crystal	functional	remark	result
tetragonal BaSrTi2O6(110) [perovskite (100)] with a rock-salt NdN(100) overlayer	r²SCAN+rVV10 with HSE06 band edges	4f levels left out	VBM of NdN relative to BaSrTi2O6 2.35 eV; CBM of NdN relative to BaSrTi2O6 -0.462 eV
Ru(0001) on ZrO2(100) (polar orthorhombic hafnia structure)	r²SCAN+rVV10	this method failed a lab check: a work of adhesion's change between two substrates	ideal work of separation 1.82 J/m2; min(W_sep, 2γ_metal) 1.82 J/m2; contact angle 116 °
monoclinic Nb2Se3(10-1) deposited on HfO2(001) (Pbca)	r²SCAN+rVV10	-	minimum distance across the interface d_min 2.60 Å; interfacial dipole -0.154 eV
P63/mmc Ti2AlC(0001) on Fm-3m Cs2PtCl6(111)	r²SCAN+rVV10 with HSE06 band edges	this method failed a lab check: a barrier's change between two metals on one substrate	electron barrier height 0.972 eV; hole barrier height 2.18 eV
Ge(111) covered by ZrGe	r²SCAN	-	γ_int 0.596 J/m2
cubic Si(111) with a rhombohedral MgAl2Se4(0001) overlayer, coincidence cell 2	r²SCAN+rVV10 with HSE06 band edges	-	VBM of MgAl2Se4 relative to Si -0.448 eV; CBM of MgAl2Se4 relative to Si 0.395 eV
Fm-3m CaO(100) on I41/amd TiO2(112)	r²SCAN+rVV10	-	ideal work of separation 0.387 J/m2; minimum distance across the interface d_min 2.54 Å; interfacial dipole -0.891 eV
Pnma Sr2Ge(100) on I-42m Zr3GeO8(001)	r²SCAN+rVV10 with HSE06 band edges	-	VBM of Sr2Ge relative to Zr3GeO8 4.98 eV; CBM of Sr2Ge relative to Zr3GeO8 0.0457 eV